First-principles data

PET-OMAD-S (machine-learned potential) run on Hg2 In1 K1 Se4 [I222] finished: volume = 30 Å^3/atom
r²SCAN+rVV10 run on Bi1 Sb1 Se5 Sn2 [R3m] finished: lowest optical-branch frequency at the BZ center (negative for an imaginary mode) = 24.33 1/cm
DFT-HSE06 run on O4 Si1 Ti1 [I-4], +1% biaxial strain in the (001) plane finished: computed smallest valence-to-conduction band gap at the same k-point = 6.033 eV
OFR2 run on Mg1 Pt2 Y1 [P4/mmm] finished: volume = 18 Å^3/atom
DFT-HSE06 run on Cu1 Li1 Na1 P1 S4 [I-4] finished: Γ-point frequency of the computational cell's topmost phonon branch = 546.0 1/cm
N12 run on Ga1 In1 Se4 Zn1 [I-4] finished: speed of sound (longitudinal, polycrystalline) = 3.555 km/s, polycrystalline transverse sound velocity = 2.053 km/s, Debye temperature from elastic wave velocities = 231.0 K
MGGAC run on ordered Mg0.25Hg0.75O [I4/mmm] finished: computed energy band gap = 0.0 eV
HISS run on CuAl2-type AgIn2, -4.5% biaxial strain in the (110) plane (remark: without LO-TO splitting) finished: highest optical phonon frequency at Γ = 228 1/cm